Computed values

Formula; Space group; Case; Method; Remark; Calculated bandgap [eV]
tetragonal Ba2O6PbSn; P4/mmm; at 2.5 gigapascals; DFT-HSE06; -; 0.55
monoclinic ordered W0.25Mo0.75S2; Cm; -; vdW-DF-C09; -; 0.78
orthorhombic ordered PbS0.75Se0.25; Fmmm; -; DFT-PBEsol; -; 0.29
cubic ordered PbHf0.5Ti0.5O3; Fm-3m; -; PBEsol0; doubtful: the step to a band edge, which was taken from another method's bands, may not hold here; 4.64
tetragonal Ca2F8SnSr; P4mm; -; HSE06@PBE; -; 4.88
orthorhombic PbS4Sc2; Pnma; -; LAK; -; 2.17
TaNbSi2; R-3m; at 8 GPa; WC; -; 0.00
Ir2Ni6GeSi7; Pm; +1% biaxial strain in the (001) plane; LAK; -; 0.00